Computed values

Q: What does DFT (r2SCAN) give for Cr substituting for V (6-fold site) in Ta4V9 (R-3m) (1 in 36)?
A: The substitution energy is 0.09 eV.

Q: What does DFT (r2SCAN) give for Sn at the Si position in Ca₂Pt₆Si₃ (P31m, #157) (1 in 9)?
A: The substitution energy is 1.14 eV.

Task: estimate the DFT-PBEsol result for Hf at the Bi position in BiRhF₆ (R3̄, #148) (1 in 4).
Answer: substitution energy -5.36 eV

Q: What does r2SCAN+SOC give for Cd at the Ca position (18-fold site) in Ca₃Pt₄Zn₇ (P1̄, #2) (1 in 6) (remark: doubtful: it includes the strain energy of another functional's geometry)?
A: The substitution energy is 1.79 eV.

Q: What does DFT (r2SCAN) give for P at the Se position in Pd₅Se₂ (P1̄, #2) (1 in 8)?
A: The substitution energy is -1.01 eV.

Task: estimate the SevenNet-l3i5 (machine-learned potential) result for Sc at the Zr position in ordered Zr₀.₅Ti₀.₅Te₂ (P2/m, #10) (1 in 4) (remark: doubtful: it includes the strain energy of another functional's geometry).
Answer: substitution energy -0.41 eV

Q: What does DFT (r2SCAN) give for Os at the Fe position (site 1 of 4) in Sc₃Fe₈Ga (Cm, #8) (1 in 24)?
A: The substitution energy is -0.28 eV.

Task: estimate the hybrid DFT (HSE06) result for Sb substituting for Cu in Cu (Fm-3m) (1 in 27) (remark: doubtful: it includes the strain energy of another functional's geometry).
Answer: substitution energy 0.24 eV